Computed values

Al7Ti8SbN16 (space group P-1), (132) surface | r2SCAN | work function φ: 2.73 eV
YNiRuSi2 (space group I-4m2) | r2SCAN | G: 93 GPa | tensile modulus: 233 GPa
Gd2BiI2 (space group P-3m1) | r2SCAN+rVV10 | incompressibility: 25 GPa
KLiS (space group P4/nmm) | TDDFT on the F centre (PBE0, in an embedded cluster) | TDDFT ⟨E_abs⟩ of the F center: 2.75 eV | photon energy hν of the lowest F-centre band component (TDDFT): 2.56 eV | F-centre absorption band splitting by time-dependent density functional theory: 0.29 eV
Ni2TaAl (space group Fm-3m), interstitial He | r2SCAN | interstitial helium binding energy: -4.81 eV | partial atomic volume of a single added He atom: 8.2 Å^3 | change in total magnetization of the cell upon insertion of one He atom: 0.00 μ_B
LiSnSbSe3 (space group P2_1/c), (001) face | r2SCAN+rVV10 | surface energy: 0.22 J m⁻²
PtGeSe (space group Pca2_1), temperature: 300, carriers: electrons, doping: 19 | strained cells' stresses (r2SCAN+rVV10) | longitudinal modulus CL as entered in AMSET: 246 GPa
Th5GeSe4 (space group Immm) | r2SCAN+rVV10 | ρ: 9.74 g/cm³ | formation energy with respect to competing phases: 5 meV atom⁻¹ | crystal binding energy relative to isolated atoms: 6.28 eV per atom | density of states at the Fermi energy: 0.64 per eV per atom
Ag3ZnF6 (space group P21/c) | r2SCAN+rVV10 | max. atomic moment: 0.50 μ_B | magnetization: 0.00 T | E(lowest non-FM order) − E(FM): -3 meV per magnetic atom
TiNbC (space group Imma), (110) surface | the study of adsorption in HSE06+D4 (starting from r2SCAN's structures) | E_ads(H) from HSE06+D4: -1.07 eV
RuGa2 (space group Fm-3m) | r2SCAN+rVV10 | net magnetization: 0.00 μB per atom
pseudowollastonite-type SrSiO3 | HSEsol | calculated energy gap: 6.42 eV
Hf4N3 (space group R-3m) | r2SCAN (remark: the magnetic order is undecided) | max. atomic moment: 0.09 μ_B | magnetization: 0.08 T | absolute value of the spin polarization at EF: 16 %
MgZr6Pb (space group P-6m2) | r2SCAN | incompressibility: 92 GPa
LuWO4 (space group P2/c), (11-1) face | r2SCAN | surface energy: 0.89 J m⁻²
Y3Mg (space group P6_3/mmc) | r2SCAN | formation enthalpy: 0.00 eV per atom